Calculated properties

formula; space group; functional; result; measured
SrPdGe; P21/c; r2SCAN; "mean Bader atomic volume of strontium 19.9 Å3; mean Bader atomic volume of palladium 25.5 Å3; mean Bader atomic volume of germanium 25.3 Å3"; -
CaZnIrO5; C2/c; r2SCAN; spacing between the uppermost valence band and the next one of like spin 0.00 eV; -
Cu5Si2S7; Cc; r2SCAN; "elastic shear modulus 35.0 GPa; modulus of elasticity in tension 92.6 GPa; ν 0.32; density 4.07 g/cc; inverse volume compressibility 87.1 GPa; elastic anisotropy (universal index) 0.30"; Cu5Si2S7 (monoclinic): density 4.1 g/cm³
KFe(CO)3(CN)3; R-3; r2SCAN+rVV10; "zz component of the K electric-field-gradient tensor in its principal axis system -1.31 ×10²¹ V/m²; K-site field-gradient asymmetry parameter 0.00; size of the K NMR quadrupolar coupling CQ 1.91 MHz; highest K NQR frequency 0.954 MHz; zz component of the Fe electric-field-gradient tensor in its principal axis system -0.79 ×10²¹ V/m²; Fe-site field-gradient asymmetry parameter 0.00"; -
CsK2NbO4; I-42m; r2SCAN; "mean Bader atomic volume of cesium 36.6 Å3; mean Bader atomic volume of potassium 20.8 Å3; mean Bader atomic volume of niobium 12.2 Å3; mean Bader atomic volume of oxygen 20.4 Å3"; -
Na2Mg(SO3)2·2H2O; P-1; r2SCAN+rVV10; "conduction-band mass along the layers 1.2 mₑ; electron effective mass for density of states calculations 1.3 mₑ; effective conduction band density of states (300 K) 3.6e+19 cm^-3; splitting between the lowest and second-lowest conduction bands 0.49 eV; hole effective mass 27 mₑ; in-plane hole mass 34 mₑ"; -
silver subfluoride (Ag2F); -; r2SCAN; "L* value 62; CIELAB a* 42; b* (CIELAB color) 20; metric chroma C*ab 47"; -
YZn4Ga3; P4/mmm; r2SCAN; atomic volume 17.6 Å^3/atom; -
La2CuIn; P4/mmm; r2SCAN; "magnetic polarization J 0.054 T; Fermi-level spin polarization 15 %"; -
NaAgSrBr4; Imma; r2SCAN+rVV10 shifted to the HSE06 gap; "refractive index extrapolated to infinite wavelength 1.77; high-frequency relative permittivity 3.15; refractive index at a wavelength of 589 nm 1.81; long-wavelength refractive-index anisotropy 0.038; optical birefringence at 589 nm 0.042; Abbe's number 30"; -
PdPt2Cu5; I4/mmm; r2SCAN; "volume-normalized absorption cross section of a small nanosphere in water (400–700 nm) 20 μm²/μm³; volume-normalized absorption cross section of a small nanosphere in water (700–1350 nm) 4.2 μm²/μm³"; -
Ta4NiGa; P4/mcc; r2SCAN; "volume-normalized absorption cross section of a small nanosphere in water (400–700 nm) 12 μm²/μm³; volume-normalized absorption cross section of a small nanosphere in water (700–1350 nm) 4.0 μm²/μm³"; -
La2RhGa5; Cmcm; r2SCAN; atomic volume 20.9 Å^3/atom; -
Sc4MgRuGa2; R-3m; r2SCAN; "average net Bader charge per Sc atom 1.38 e; average net Bader charge per Mg atom 1.17 e; average net Bader charge per Ru atom -2.19 e; average net Bader charge per Ga atom -2.24 e"; -
TlScSn2Cl8; P-1; r2SCAN+rVV10; "dNN(Sc–Cl) 2.45 angstrom; dNN(Sn–Cl) 2.56 angstrom; dNN(Tl–Cl) 3.13 angstrom"; -
K2MgPu3O12; P-1; r2SCAN shifted to the HSE06 gap; "refractive index for 589 nm light polarised at an angle of 34° to the b-axis 2.06; index of refraction at 589 nm for light polarized 53° from the c-axis 2.18; refractive index at 589 nm for light polarized at 47° to a 2.31"; -
Y3Mg2Au3; P63/mcm; r2SCAN; "Drude plasma frequency 2.66 eV; root-mean-square Fermi velocity 3.10 ×10⁵ m/s; figure of merit ρ0λ 23.4 ×10⁻¹⁶ Ω m²; minimum unscreened plasma frequency 2.60 eV; maximum plasma frequency 2.78 eV; ρλ product along the best axis 18.9 ×10⁻¹⁶ Ω m²"; -
Y4PtTe2S; P2/m; r2SCAN+rVV10; "unscreened plasma energy of the conduction electrons 2.48 eV; smallest principal value of unscreened ħω_p 2.08 eV; lowest-energy plasmon 15.28 eV; solar energy absorption of an opaque layer 61 %; T_vis of a 10 nm film 58 %; spectral extent of optical hyperbolicity 0.00 eV"; -
HfTiSn; P63/mmc; r2SCAN; "electron occupation of the 5p subshell per tin atom 3.1; Sn 5p-band center vs. EF (occupied states) -3.22 eV"; -
Hf2ZnIn; P4/mmm; r2SCAN; "Drude plasma frequency 4.40 eV; root-mean-square Fermi velocity 4.41 ×10⁵ m/s; figure of merit ρ0λ 11.9 ×10⁻¹⁶ Ω m²; minimum unscreened plasma frequency 3.35 eV; maximum plasma frequency 4.84 eV; ρλ product along the best axis 10.1 ×10⁻¹⁶ Ω m²"; -
K4PbPu3O12; Im-3m; r2SCAN; "dNN(Pu–O) 1.90 angstrom; dNN(Pb–O) 2.41 angstrom; dNN(K–O) 3.05 angstrom"; -
C12H19NO3; P1; r2SCAN+rVV10; "bandgap pressure coefficient αP -33.7 meV/GPa; calculated hydrostatic deformation potential of the gap (dE_g/dlnV) 0.37 eV; calculated dE_g^dir/d ln V 0.54 eV; inverse volume compressibility 10.9 GPa"; -
Pd5ZnAs; P4/mmm; r2SCAN; bulk modulus B 164 GPa; -
Zr5Sb3; P63/mcm; r2SCAN; Fermi-level density of states 0.69 per eV per atom; -